aluminium oxide, lattice O atom given an initial recoil energy, corundum, CN = 4 (Al), 190 atoms, 0 K, one run with E_PKA = 32.6 eV, direction [1 -0.64 -0.36 -0.5], 54° off a PKA-to-ligand vector, impact parameter b = 0.7 Å to O 2.6 Å ahead
functional: DFT-r2SCAN
remark: not checked against measurements
total formation energy of the relaxed residual defects: 11.44 eV